First-principles data

Q: What does PBEsol give for wurtzite InP(10-10) [P63mc] (thickness t = 14.5 Å)?
A: The electron affinity is 4.38 eV.
Experimentally, InP (F-43m) has an electron affinity of 4.48 eV.

Q: What does PBE give for monoclinic SnSi2O6 [C2]?
A: The mean atomic volume is 14.9 Å3/atom.

Q: What does PBEsol give for a neutral Sb monovacancy in anti-Th3P4-type La4Sb3 (28-atom supercell, La-rich conditions)?
A: The formation enthalpy is 1.08 eV.

Task: estimate the LDA result for CrB-type NiB(001) (thickness t = 7.4 Å).
Answer: E_vac − E_F 5.37 eV

Task: estimate the WC result for the (010) surface of ZnBi [Pbca] (8.1 Å film).
Answer: theoretical E_g 0.26 eV

Q: What does PW91 give for a neutral Te vacancy (next to 2 Bi and 1 Sb) in a sheet of BiSbSeTe2 (20-atom cell) (remark: doubtful)?
A: The electron affinity is 4.40 eV.

Task: estimate the MACE-MPA-0 (machine-learned potential) result for orthorhombic Ge5Si(010) [Imm2] (d_slab = 12.1 Å, hydrogen termination).
Answer: surface energy referenced to the bulk and molecular H2 0.309 J m-2

Task: estimate the PBEsol result for orthorhombic Ti3CN2(001) [Immm] (thickness t = 18.0 Å).
Answer: density of electronic states g(E) within roughly 0.2 eV on either side of the Fermi level 0.363 states/eV per atom